With DFT (r2SCAN), we obtain for P<sub>Ge</sub> in diamond-cubic Ge in Fd-3m, cubic (at the experimental lattice parameter, q = +1, point group T<sub>d</sub>) an average P–Ge bond length (4 bonds of the defect P, 64-site supercell, single k-point) of 2.421 angstrom and a net μ<sub>spin</sub> of 0 Bohr magnetons.